Compound  Symmetry  Method  Result
monoclinic RbCdI3·H2O  Cc, monoclinic  r2SCAN+rVV10  average Bader charge of Rb 0.86 e; average Bader charge of Cd 0.80 e; average Bader charge of O -1.22 e; average Bader charge of H 0.59 e; average Bader charge of I -0.54 e
cubic Cs2NaGdAt6  Fm-3m, cubic  r2SCAN+rVV10  average Bader charge of Cs 0.86 e; average Bader charge of Na 0.85 e; average Bader charge of Gd 1.79 e; average Bader charge of At -0.72 e
BaPt  P63/mmc  r2SCAN  average Bader charge of Ba 1.21 e; average Bader charge of Pt -1.21 e
tetragonal Mg2NiAu  P4/mmm, tetragonal  r2SCAN  average Bader charge of Mg 1.59 e; average Bader charge of Ni -1.20 e; average Bader charge of Au -1.98 e
orthorhombic Au8Zn3In2  Cmmm, orthorhombic  r2SCAN  average Bader charge of Au -0.44 e; average Bader charge of Zn 0.63 e; average Bader charge of In 0.83 e
monoclinic BaTaSe3  P2_1/c, monoclinic  r2SCAN+rVV10  average Bader charge of Ba 1.46 e; average Bader charge of Ta 1.68 e; average Bader charge of Se -1.04 e
tetragonal cadmium sulfide  I4/m, tetragonal  r2SCAN+rVV10  average Bader charge of Cd 0.95 e; average Bader charge of S -0.95 e
tetragonal Sr3CrSbO7  I4mm, tetragonal  r2SCAN+U  average Bader charge of Sr 1.60 e; average Bader charge of Cr 1.84 e; average Bader charge of Sb 3.12 e; average Bader charge of O -1.39 e
WPt12Sn3  P4/mmm  r2SCAN  average Bader charge of W 1.41 e; average Bader charge of Pt -0.42 e; average Bader charge of Sn 1.20 e
hexagonal SrBi2O6  P6_3/mcm, hexagonal  r2SCAN  average Bader charge of Sr 1.72 e; average Bader charge of Bi 2.59 e; average Bader charge of O -1.15 e
tetragonal Hf2WAl  P4/mmm, tetragonal  r2SCAN  average Bader charge of Hf 1.11 e; average Bader charge of W -1.48 e; average Bader charge of Al -0.74 e
monoclinic TlHgVO5  C2/c, monoclinic  r2SCAN  average Bader charge of Tl 1.76 e; average Bader charge of Hg 1.14 e; average Bader charge of V 2.25 e; average Bader charge of O -1.03 e
tetragonal Ca2AgZn4Ge3  P-4m2, tetragonal  r2SCAN  average Bader charge of Ca 1.41 e; average Bader charge of Ag -0.48 e; average Bader charge of Zn 0.04 e; average Bader charge of Ge -0.84 e
tetragonal Sr2AuGa4Al3  P-4m2, tetragonal  r2SCAN  average Bader charge of Sr 1.36 e; average Bader charge of Au -1.13 e; average Bader charge of Ga -1.09 e; average Bader charge of Al 0.93 e
monoclinic Sr2ZnTaO6  P2_1/c, monoclinic  r2SCAN  average Bader charge of Sr 1.64 e; average Bader charge of Zn 1.49 e; average Bader charge of Ta 2.93 e; average Bader charge of O -1.28 e
tetragonal MnPdZn2  I4/mmm, tetragonal  r2SCAN  average Bader charge of Mn 0.69 e; average Bader charge of Pd -0.85 e; average Bader charge of Zn 0.08 e